ZrV<sub>2</sub>C<sub>3</sub> in I4/mmm, no. 139 was studied in DFT-LDA, where its density of states within about 0.2 eV of the Fermi level equals 0.551 states/eV per atom.